## antiperovskite Mg3AsN in No. 221
r²SCAN results
atomic volume: 14.9 Å^3/atom

## Ba2GdCl7 in No. 14, 300 K
r2SCAN+rVV10 results
phonon frequency below which 50% of the heat is carried for a grain size of 100 nm: 32 cm-1
phonon frequency below which 90% of the heat is carried for a grain size of 100 nm: 146 cm-1

## BiMg2ScO6 in No. 146
r²SCAN results
root mean square atomic displacement (O, ∥ c, 298 K): 0.077 Å
O RMS displacement ⊥ c at 298 K: 0.071 Å

## AgAlGeTe4 in No. 82
HSE06 + spin-orbit coupling results
Seebeck coefficient along a at zero doping and T = 600 K: 77 μV/K
Seebeck coefficient along a at zero doping and T = 900 K: 28 μV/K
intrinsic c-axis thermopower at 600 K: -272 μV/K
intrinsic c-axis thermopower at 900 K: -189 μV/K

## KIn(TeO3)2 in No. 62
r²SCAN results
specific heat capacity at constant volume cV (T = 298 K): 0.395 J/(g K)

## YFeW2O8 in No. 2
r2SCAN+U results
high-frequency edge of the phonon DOS: 903 cm-1
highest zone-center longitudinal optical phonon frequency: 903 cm-1
phonon band center: 365 cm-1
Debye temp. (from avg. phonon frequency): 700 K
maximum phonon gap: 0 cm-1
ZPE: 67.9 meV atom⁻¹

## Zn4TeSe3 in P-43m, Zn 2p3/2 core level
HSE06 results
binding energy with respect to the top of the valence band: 1018.45 eV

## orthorhombic BeSiN2 in No. 33, n-type conduction
r2SCAN + spin-orbit coupling results
largest ratio of power factor to scattering time at 300 K with a thermopower of at least 100 μV/K in magnitude: 6.1 ×10¹⁰ W/(m K² s)
largest ratio of power factor to scattering time at 600 K with a thermopower of at least 100 μV/K in magnitude: 22 ×10¹⁰ W/(m K² s)

## Ca2NiCoSi4O12 in No. 5, 600 K
r2SCAN+U results
heat-carrier mean free path (median): 8.7 nm
median group velocity of heat-carrying phonons: 3.7 km/s
median relaxation time τ of the heat carriers: 2.4 ps

## Zn3InAlO6 in No. 160, valence-band holes
r2SCAN + spin-orbit coupling results
max. power factor/τ (T = 300 K): 7.4 ×10¹⁰ W/(m K² s)
max. power factor/τ (T = 600 K): 14 ×10¹⁰ W/(m K² s)
max. power factor/τ (T = 900 K): 22 ×10¹⁰ W/(m K² s)

## C5H11KO8S in P21
r²SCAN results
powder d_eff: 0.25 pm/V
maximum second-order NLO coefficient d for co-polarized fundamental and SH waves: 0.43 pm/V
Miller's delta: 0.070 pm/V

## CaMg2Au in No. 63
r²SCAN results
λep: 0.25
relative contribution of the three lowest phonon branches to λ: 24 %
superconducting transition temperature: 0.00 K
Tc (anisotropic): 0.00 K
phonon-enhanced Sommerfeld coefficient: 5.4 mJ/(K² mol of formula units)
sum of the spin-up and spin-down DOS at the Fermi energy: 0.46 per eV per atom

## BaSr3Ge2 in Pmc21, at 300 K
r²SCAN results
cubic-to-harmonic force ratio in percent at classical thermal displacements: 19
percentage of the inverse lifetime of heat-carrying phonons due to four-phonon collisions: 12
percentage contribution of tunneling to thermal conductivity: 22

## FePO4-II
PBEsol+U results
ωLO,max: 1138 cm-1

## C6H6CaCl2N2O in No. 7
r²SCAN results
remark: signs depend on the cell's orientation
NLO coefficient d33: 1.38 pm/V
NLO coefficient d13: -0.39 pm/V
NLO coefficient d12: 0.37 pm/V
NLO coefficient d32: -0.28 pm/V
NLO coefficient d11: -0.23 pm/V
NLO coefficient d31: -0.05 pm/V

## LaSi3N5 in P212121
r²SCAN results
remark: signs depend on the cell's orientation
lattice contribution to the linear electro-optic coefficient r41: 0.07 pm/V
lattice contribution to the linear electro-optic coefficient r52: 0.05 pm/V
lattice contribution to the linear electro-optic coefficient r63: 0.05 pm/V

## CuGa3P2Se2 in No. 115
r²SCAN results
elastic stiffness constant C11: 146 GPa
elastic stiffness constant C12: 31.5 GPa
elastic stiffness constant C13: 59.1 GPa
elastic stiffness constant C33: 116 GPa
elastic stiffness constant C44: 53.3 GPa
elastic stiffness constant C66: 29.0 GPa

## Ba3SrCa2Te6 in C2/m
HSE06 + spin-orbit coupling results
intrinsic electrical conductivity in the most conductive direction divided by the relaxation time at 900 K: 4.4e-05 ×10¹⁸ per Ω m s
undoped σ/τ along the second-best conducting axis at 900 K: 4.3e-05 ×10¹⁸ per Ω m s
smallest eigenvalue of the σ/τ tensor at zero doping and 900 K: 4.3e-05 ×10¹⁸ per Ω m s

## InGeTe3 in No. 162, 600 K
r2SCAN+rVV10 results
median speed of the phonons responsible for heat conduction along the hardest heat-flow direction: 1.1 km/s
median phonon lifetime (heat-carrying modes, minimum-κ direction): 24 ps

## tetradymite-type Bi2Te2Se in No. 166, n-type conduction
r2SCAN + spin-orbit coupling results
remark: The undoped crystal's own electrons and holes change the coefficient by 10 μV/K or more up to 10¹⁸ per cm³ at 300 K, up to 10¹⁹ at 600 K and up to 10²⁰ at 900 K, and the second set's often at heavier doping and lower temperature too. Those values hang on the gap, and on giving electrons and holes the same relaxation time. r2SCAN usually makes a gap too narrow. HSE06 gives these bands a gap of 0.27 eV
max. power factor/τ (T = 300 K): 5.0 ×10¹⁰ W/(m K² s)
max. power factor/τ (T = 600 K): 15 ×10¹⁰ W/(m K² s)
max. power factor/τ (T = 900 K): 30 ×10¹⁰ W/(m K² s)

## Rb3SmP2S8 in No. 4
r2SCAN+rVV10 results
remark: 4f levels left out
spontaneous polarization: 5.0 μC/cm²
upper limit of the energy barrier to polarisation reversal: 4.4 meV atom⁻¹
polar well depth ΔE per atom (upper bound): 4.4 meV atom⁻¹
intrinsic coercive field Ec (upper bound): 8.4 MV/cm
energy of the nonpolar reference structure relative to the polar phase: 4.4 meV atom⁻¹

## La3NiPd2Sn3 in P-62m
PBEsol + spin-orbit coupling results
relative increase in electrical resistivity with temperature at 300 K: 0.35 % per K
electrical resistivity at 77 K: 8.6 μΩ-cm
resistivity of a 8 nm nanowire along the most favorable of the three axes at 300 K: 35 μΩ-cm
current-weighted carrier mean free path ℓ (300 K): 13 nm
Drude relaxation time at 300 K: 29 fs
carrier thermal conductivity at 300 K according to the Wiedemann–Franz law: 17 W/(m·K)

## Cu2FeAlO4 in P-3m1
r2SCAN+U results
root mean square atomic displacement (Cu, ∥ c, 298 K): 0.058 Å
Cu RMS displacement ⊥ c at 298 K: 0.112 Å
root mean square atomic displacement (Fe, ∥ c, 298 K): 0.082 Å
Fe RMS displacement ⊥ c at 298 K: 0.062 Å
root mean square atomic displacement (Al, ∥ c, 298 K): 0.066 Å
Al RMS displacement ⊥ c at 298 K: 0.060 Å

## KAgZrSeS2 in No. 11, 300 K
r²SCAN results
phonon frequency below which 50% of the heat is carried for a grain size of 100 nm: 36 cm-1
phonon frequency below which 90% of the heat is carried for a grain size of 100 nm: 176 cm-1